Calculations on ordered Ga$_2$Te$_{0.5}$S$_{1.5}$Se (space group Cm, #8) with hybrid DFT (HSE06) yield an avg. distance from S to its 3 NNs of 2.338 Å and an avg. distance from Te to its 3 NNs of 2.640 Å. With DFT (r2SCAN), we obtain for ZnInGaSe$_2$STe (space group P1, #1) an avg. distance from S to its 3 NNs of 2.389 Å. With r2SCAN+D3(BJ), we obtain for ordered WSe$_{0.5}$S$_{0.5}$Te (space group P1, #1) an avg. distance from S to its 3 NNs of 2.407 Å. Calculations on Ge2PtSe3S3 (space group Cm) with r2SCAN+rVV10 yield an avg. distance from S to its 3 NNs of 2.408 Å and an avg. distance from Se to its 3 NNs of 2.525 Å. With r2SCAN+rVV10, we obtain for ordered Hf$_{0.5}$Ti$_{0.5}$S$_2$ (space group C2/c, #15) an avg. distance from S to its 3 NNs of 2.483 Å. Calculations on Hf$_3$Se$_3$S$_2$Te (space group P1, #1) with HSE06+D3 yield an avg. distance from S to its 3 NNs of 2.528 Å. With DFT (r2SCAN), we obtain for ZnInGaSeS$_2$Te (space group P1, #1) an avg. distance from S to its 3 NNs of 2.389 Å. Calculations on Nb4C2SeSTe2 (space group Cm) with r2SCAN+D3(BJ) yield an avg. distance from S to its 3 NNs of 2.494 Å and an avg. distance from Se to its 3 NNs of 2.612 Å.